Computed values

Pb(NH3)2Cl2 (C2/m, no. 12)
functional: r2SCAN shifted to the HSE06 gap with spin–orbit coupling
principal refractive index at 589 nm (axis inclined 45° to c): 1.75
RI at 589 nm (vibration direction 41° from a): 1.85
index of refraction along b at a wavelength of 589 nm: 1.87

manganese metagermanate (MnGeO3) (Pmma, no. 51)
functional: r2SCAN+U shifted to the HSE06 gap
a-axis refractive index at 589 nm: 1.99
index of refraction along b at a wavelength of 589 nm: 2.06
refractive index along the c axis at 589 nm: 2.05
measured: MnGeO3 (orthopyroxene (enstatite type), Pbca): refractive index = 1.834 (single crystal, at 589 nm, greatest principal value)

C12H8N2O6S (Pmn21)
functional: r2SCAN+rVV10 shifted to the HSE06 gap
a-axis refractive index at 589 nm: 1.88
index of refraction along b at a wavelength of 589 nm: 1.94
refractive index along the c axis at 589 nm: 1.86

ZnFe4F12 (C2/m, no. 12)
functional: r2SCAN+U shifted to the HSE06 gap
refractive index at 589 nm normal to the bc plane: 1.57
index of refraction along b at a wavelength of 589 nm: 1.57
refractive index along the c axis at 589 nm: 1.66

CsTiSnBr6 (C2)
functional: r2SCAN+U+rVV10 shifted to the HSE06 gap
RI at 589 nm (close to the ab-plane normal): 1.94
index of refraction along b at a wavelength of 589 nm: 1.98
RI at 589 nm (vibration direction 7° from a): 2.22

N2SeS2O2 (C2/c)
functional: r2SCAN+rVV10 shifted to the HSE06 gap
principal refractive index at 589 nm (axis inclined 29° to c): 1.78
index of refraction along b at a wavelength of 589 nm: 2.05
RI at 589 nm (vibration direction 21° from a): 3.55

Rb3Y2BiSe6 (C2/m, no. 12)
functional: r2SCAN+rVV10 shifted to the HSE06 gap
RI (λ = 589 nm, ⊥ ab plane): 2.47
index of refraction along b at a wavelength of 589 nm: 2.69
a-axis refractive index at 589 nm: 2.69

KCe(SO4)2 (P-1)
functional: r2SCAN+U shifted to the HSE06 gap
RI at 589 nm (vibration direction 26° from b): 1.61
RI at 589 nm (vibration direction 39° from a): 1.64
principal refractive index at 589 nm (axis inclined 42° to c): 1.64

CaTiOsO6 (C2, no. 5)
functional: r2SCAN shifted to the HSE06 gap
RI at 589 nm (vibration direction 43° from a): 1.98
index of refraction along b at a wavelength of 589 nm: 2.05
principal refractive index at 589 nm (axis inclined 16° to c): 2.68

C16H14Ag2CuN6 (C2/c, no. 15)
functional: r2SCAN+rVV10 shifted to the HSE06 gap
RI at 589 nm (vibration direction 28° from a): 1.61
index of refraction along b at a wavelength of 589 nm: 1.84
principal refractive index at 589 nm (axis inclined 46° to c): 1.86

LiFeMoO4Cl (P21/m, no. 11)
functional: r2SCAN+U shifted to the HSE06 gap
RI at 589 nm (vibration direction 12° from a): 2.00
index of refraction along b at a wavelength of 589 nm: 2.00
principal refractive index at 589 nm (axis inclined 13° to c): 2.10

HfTiCo2Bi2 (Pm, no. 6)
functional: r2SCAN shifted to the HSE06 gap
RI at 589 nm (vibration direction 3° from a): 7.12
index of refraction along b at a wavelength of 589 nm: 7.17
RI at 589 nm (close to the ab-plane normal): 7.36